First-principles data

r2SCAN+rVV10 predicts that a Pca2_1 ZrO$_{2}$ (111) slab in vacuum (8 cation layers) (polar axis c, bare) (remark: the same calculation in HSE06 missed its lab check; the k-mesh can miss a band edge) has an ionization energy (IE) from the bulk VBM at the face with positive polarization charge of 6.14 eV and a bulk-referenced ionization potential of the negatively polarized surface of 8.70 eV. one-shot HSE06 on r2SCAN+rVV10 orbitals and geometries predicts that a substrate-free Hf$_{0.5}$Zr$_{0.5}$O$_{2}$ film 5 cation layers thick, cut parallel to the (101) plane of the tetragonal P42/nmc crystal (indexed on a 3.6 × 3.6 × 5.2 Å cell, Hf and Zr in alternate planes, with 1 × (3 O replaced by 2 N) on each face per 45 Å² cell) (remark: not checked against measurements; it may have no barrier to the lower form; only metastable; the k-mesh can miss a band edge) has a surface ionization potential on the side where the vacuum level lies higher of 6.85 eV, an ionization potential (IP) at the face with the lower vacuum level of 6.50 eV, an electron affinity of the surface with the higher vacuum level of 2.45 eV, an electron affinity (E$_{vac}$ − E$_{C}$), lower-E$_{vac}$ surface of 2.10 eV and a calculated band-gap energy (counting any surface states) of 4.40 eV. HSE06 on r2SCAN+rVV10 geometries predicts that an unsupported 2-cation-layer HfO$_{2}$ (111) slab cleaved from the monoclinic P21/c phase (in-plane lattice relaxed, with areas as cut, bare) (remark: not checked against measurements; the film left that phase as it relaxed, and what it became depends on the search; the k-mesh can miss a band edge) has an average ionization potential of the two surfaces of 8.54 eV, an average electron affinity (EA) of the top and bottom surfaces of 2.17 eV and a calculated band-gap energy (counting any surface states) of 6.37 eV.